With DFT (LDA), we obtain for hcp argon in P6<sub>3</sub>/mmc, hexagonal (at 4 GPa) a m<sub>h</sub>* (harmonic average over directions) of 1.448 m_0.
With mBJ, we obtain for AlKTe<sub>2</sub> in P4<sub>2</sub>/m, tetragonal ((001) biaxial strain, ε = +3%) a m<sub>h</sub>* (harmonic average over directions) of 1.287 m_0.
Calculations on C<sub>12</sub>H<sub>9</sub>NOS<sub>2</sub> in P2<sub>1</sub>/c, monoclinic (at 2 GPa) with r2SCAN+D3(BJ) yield a m<sub>h</sub>* (harmonic average over directions) of 1.466 m_0.
Calculations on palmierite-type strontium orthovanadate with hybrid DFT (HSE06) (remark: doubtful) yield a m<sub>h</sub>* (harmonic average over directions) of 2.068 m_0.
With N12, we obtain for wurtzite ZnTe in P63mc a m<sub>h</sub>* (harmonic average over directions) of 0.240 m_0. Experimentally, ZnTe (phase not stated) has a hole mass of 0.6 m_e (300 K, zincblende and wurtzite not distinguished).
With WC, we obtain for Li<sub>2</sub>Nb<sub>2</sub>SSe<sub>3</sub> in P3m1, trigonal a m<sub>h</sub>* (harmonic average over directions) of 0.662 m_0.
Calculations on NaRhSe2 in R-3m with DFT-PBEsol yield a m<sub>h</sub>* (harmonic average over directions) of 1.496 m_0, a G<sub>VRH</sub> of 28.09 GPa, a Young's modulus (Voigt–Reuss–Hill average) of 72.60 GPa, an elastic tensor component C<sub>11</sub> of 130.7 GPa and an elastic tensor component C<sub>12</sub> of 45.23 GPa.
Calculations on CdClI in C2/m with rev-vdW-DF2 yield a m<sub>h</sub>* (harmonic average over directions) of 0.842 m_0.
Calculations on silicon diselenide in Ibam, orthorhombic (uniaxial [100] strain of +1.5%) with r2SCAN+rVV10 yield a m<sub>h</sub>* (harmonic average over directions) of 1.490 m_0.
Calculations on carbon dioxide in P4<sub>2</sub>/mnm, tetragonal (at 1 GPa) with DFT (r2SCAN) (remark: doubtful) yield a m<sub>h</sub>* (harmonic average over directions) of 2.566 m_0.
Calculations on Ba<sub>2</sub>BiI in R-3m, rhombohedral with WC yield a m<sub>h</sub>* (harmonic average over directions) of 0.491 m_0.
Calculations on LaMoN3 in P21/m (-2% biaxial strain in the (001) plane) with GAM (remark: doubtful) yield a m<sub>h</sub>* (harmonic average over directions) of 1.463 m_0.